Computed values

TeSe₅ in P2; PBE+D3(BJ); density ρ 5.667 g/cm3; average nearest-neighbor distance ⟨d_NN⟩ 2.490 Å